At the r²SCAN+rVV10 level, an O atom (in O3Ru; bonded to Ru, and to 2 Si of the surface) of reacted RuO4 (split into O2Ru (on Ge and Si), O (on Ge and Si) and O (on Si)) on Si0.5Ge0.5(100)-(2×1), with one Cl on each dimer atom (coverage 0.82 per nm²) (remark: one random arrangement of the alloy; other products may be lower) shows a bond length O-Ru of 2.22 Å, a bond length O-Si (to the surface) of 1.69 Å and a height above the adsorbate-free surface's top heavy atom of -2.0 Å.